Computed values

compound, case, theory, remark, "core-level Co 2p3/2 binding energy (from the Fermi level, calibrated to one measured line) [eV]"
bare Co(0001) slab, "surface Co atom (bonded to 9 Co, and to Cl and Si of the adsorbate; 0.1 Å above the adsorbate-free surface's top heavy atom; one of 2 alike) beside the adsorbed product of the step SiCl4 → SiCl3* + Cl*, coverage 1.19 per nm²", PBEsol ΔSCF on r2SCAN+rVV10 geometries, "its lab check passed, but had no case like this; its calibration, in a metal, may not carry over; the product may have lower forms; about the mean of a spin-split line", 778.17
pristine CoSi2(111) terminated by a complete Si–Co–Si triple layer, "surface Co atom (bonded to 7 Si, and to Mo of the adsorbate; 0.7 Å below the adsorbate-free surface's top heavy atom) beside intact adsorbed MoCl5, coverage 0.91 per nm²", RPBE ΔSCF on r2SCAN+rVV10 geometries, "its lab check passed, but had no case like this; its calibration, in a metal, may not carry over; at best metastable, as a reacted form is lower", 778.62